Crystal & Space group & Case & Theory & Result & experimental value \\
\hline
Tc₂OBr₂Cl₄ & C2/m & (401) surface plane & r²SCAN+rVV10 & surface energy 0.2 J/m² & - \\
AlPO₄ (aluminum phosphate) & Fd3̄m & (210) surface plane & r2SCAN & ionization potential 8.4 eV & - \\
YGeO₃ & P2₁/c & - & r2SCAN & formation energy -2.6 eV per atom & - \\
Pt2TiGe & Pmm2 & - & r2SCAN & density 12.75 g/cm³; energy above competing phases 126 meV/atom; cohesive energy 5.73 eV/atom; states at Fermi level 0.30 per eV per atom & - \\
KLa₄AlTi₂O₁₂ & P4/mmm & - & B3LYP & volume 15 Å³ per atom & - \\
CrO(PO₄) & Pnma & - & r²SCAN+U & largest atomic moment 0.83 μB; magnetisation 0.00 T; lead of parallel spins over the best other order -6 meV per magnetic atom & - \\
WFeBi2 & Pm & - & r²SCAN+rVV10 & largest atomic moment 2.98 μB; size of the spin polarisation at Fermi level 20 % & - \\
Al₂MoTe₄ & Cmcm & - & r²SCAN+rVV10 & volume 34 Å³ per atom & - \\
HfTi₂Mn₂H₂ & I4/mmm & - & r2SCAN & shear modulus 39 GPa; Young's modulus 100 GPa & - \\
CsTe3I & P21 & - & r2SCAN & density 4.59 g/cm³; energy above competing phases 23 meV/atom; cohesive energy 2.44 eV/atom & - \\
ZrNbWN₅ & P2₁/c & - & r2SCAN & formation energy -1.1 eV per atom & - \\
CuP3Se2S6 & P21212 & - & TASK & calculated excess of the least direct gap over the band gap in TASK 0.07 eV & - \\
V₃Mn₂Fe & P3̄m1 & - & r2SCAN & shear modulus 91 GPa; Young's modulus 210 GPa & - \\
ZrVTe₄ & P2/m & - & r²SCAN+rVV10 & density 6.30 g/cm³; energy above competing phases 27 meV/atom; cohesive energy 4.26 eV/atom; states at Fermi level 0.13 per eV per atom & - \\
CrCo₆Ga & Fm3̄m & - & r2SCAN & volume 11 Å³ per atom & - \\
K₃Cu₂Cl₉ & C2/c & - & r2SCAN & density 2.65 g/cm³; energy above competing phases 38 meV/atom; cohesive energy 2.85 eV/atom & - \\
ScMnB₄ & Pbam & double counting: fixed, bands: r2scan, kelvin: 600 & r²SCAN+DMFT at 600 K with a fixed double counting & magnetic ions' share of the states at the poorer edge of the gap by DMFT, taken as 0 if there is no gap or a wide band sets it 0.00 % & - \\
LiBiSe2 & Fd-3m & - & r²SCAN+rVV10 & density 6.50 g/cm³; energy above competing phases -20 meV/atom; cohesive energy 3.22 eV/atom & - \\
VMoC & P2₁/c & - & r2SCAN & calculated band gap 0.0 eV & VMoC (hexagonal): band gap = 0 eV (a metal, no gap) \\
HfCo₂Bi & Fm3̄m & - & r²SCAN+rVV10 & density 12.97 g/cm³; energy above competing phases 290 meV/atom; cohesive energy 4.77 eV/atom; states at Fermi level 0.42 per eV per atom & - \\
ScTiO3 & R-3 & (2-1-13) surface & r2SCAN & surface energy 1.5 J/m² & - \\
Nb₂InSn & P6̄m2 & - & r2SCAN & density 8.70 g/cm³; energy above competing phases 188 meV/atom; cohesive energy 4.62 eV/atom; states at Fermi level 0.53 per eV per atom & - \\
NaSbF6 & P21/c & - & r2SCAN & density 3.37 g/cm³; energy above competing phases -191 meV/atom; cohesive energy 3.84 eV/atom & - \\
K₃Cu₂F₉ & R3̄c & - & r2SCAN & bulk modulus 30 GPa & - \\